Calculations on La2SnSe in Cmcm with r2SCAN+rVV10 yield a second-order elastic constant C11 of 101 GPa, a second-order elastic constant C12 of 31.3 GPa, a second-order elastic constant C13 of 61.6 GPa, a second-order elastic constant C22 of 157 GPa, a second-order elastic constant C23 of 22.2 GPa and a second-order elastic constant C33 of 103 GPa.